Computed values

When barium nickel pyrophosphate (BaNiP2O7) (P-1, #2) is calculated with r²SCAN+U, the heat capacity per unit mass at constant volume and 298 K is 0.495 kJ/(kg K).